First-principles data

An In atom (neighbours O at 2.05, 2.06, 2.10, 2.23 and 2.25 Å; nearest metal In at 3.24 Å; 4.91 Å from the defect) at an O vacancy (charge +1; the missing O was bonded to 2 Ga and 1 Zn; nearest metals Ga at 1.6 Å, Zn at 1.7 Å, Ga at 2.1 Å, Zn at 3.6 Å and Zn at 3.6 Å) in a-InGaZnO₄ model prepared by cooling at 3 K/ps was studied in HSE06 on r²SCAN geometries (remark: not checked against measurements; a learned potential made the glass; this method's Ga and In couplings were 30 to 70% too small in two measured radicals; the isotropic part lacks core polarization; this form is never the stable one in HSE06), where its A_iso(¹¹⁵In) equals 46.1 MHz, its principal ¹¹⁵In hyperfine coupling constant of least magnitude equals 44.7 MHz, its principal hyperfine parameter A_ii of ¹¹⁵In (second largest in magnitude) equals 44.8 MHz and its largest-magnitude principal value of the ¹¹⁵In hyperfine tensor equals 48.8 MHz.
Within transition-state theory on rev-vdW-DF2//r²SCAN+rVV10, MoO2Cl2 adsorbed on a full inhibitor layer of benzotriazole (bound by benzotriazole + OH* → C6H4N3* + H2O; 2.1 per nm²), less one molecule per cell, on amorphous SiO2 with 4.1 OH per nm² (1.45 nm² cell) (remark: not checked against measurements; a better pose may have been missed; one patch of a glass that a learned potential made; the reference layer relaxed to a lower form; the slab has a lower form; with estimated vibrations) is found to have an Arrhenius activation energy of molecular desorption at 400 °C of 0.60 eV, a log10 of the molecular desorption rate constant in s⁻¹ at 250 °C of 11.7 and a log10 of the molecular desorption rate constant in s⁻¹ at 400 °C of 13.0.